{"compound": "CH3OH* dissociation to CH2OH* and H* on the Ru(0001) surface with 1.3 preadsorbed EtCp ligands per nm²", "system": "1.59 nm² cell", "method": "harmonic transition-state theory on rev-vdW-DF2", "remark": "this method missed its lab check on clean surfaces' barriers; any barrier to entering the layer is left out", "decadic logarithm of the reactive sticking coefficient at 300 °C in the absence of blocking by the layer": -4.0}
{"compound": "monoclinic hafnium dioxide", "space_group": "P2_1/c", "system": "O-site N neighboring O-site N, charge +1, spin 1/2, on the O site with 3 Hf at a mean 2.08 Å and the O site with 3 Hf at a mean 2.08 Å, about C1 symmetry, nucleus: Hf with 5 O at 2.09 to 2.17 Å and 2 N at 2.10 to 2.19 Å, 2.1 Å from the atom with the most spin", "method": "DD-PBE0 on HSE06 geometries", "remark": "the isotropic part lacks core polarization", "isotropic component of the ¹⁷⁷Hf hyperfine tensor [MHz]": -10.1, "axial part (A∥ − A_iso)/2 of the ¹⁷⁷Hf hyperfine tensor [MHz]": 1.59}
{"compound": "S at the Σ11 (113)[1-10] symmetric tilt grain boundary in fcc Cu", "system": "substituting for Cu, 4.72 solute atoms per nm²", "method": "LAK + Landauer transport", "remark": "the same calculation in r2SCAN missed its lab check on pure metals' clean boundaries; may not be converged", "solute-induced increase in specific grain boundary resistance [fΩ m²]": 0.718, "ASR (area-specific resistance) [fΩ m²]": 0.785, "electron reflection coefficient R (mean) [%]": 47.1, "specific Landauer conductance (per unit area) [×10¹⁵ S/m²]": 0.5996}
{"compound": "reaction of the HF2⁻ anion with Si(OH)3–NHSi(CH3)3 (model compound for SiCN) that cleaves the Si–N linkage in water", "system": "3 further explicit waters, etchant at 1 mol/L, associative path", "method": "ωB97M-V/SMD//B3LYP-D4", "remark": "this method missed its lab check", "electronic energy of the reactant complex relative to the isolated reactants [kJ/mol]": -54.9, "electronic energy change from the separated reactants to the first transition state (forming the Si-F bond) [kJ/mol]": -37.8, "relative electronic energy of the adduct intermediate (separated reactants set to zero) [kJ/mol]": -91.6, "ΔE_elec of the Si–N bond-breaking transition state TS2 vs. separated reactants [kJ/mol]": -76.3, "product complex (PC) electronic energy relative to infinitely separated reactants [kJ/mol]": -99.9}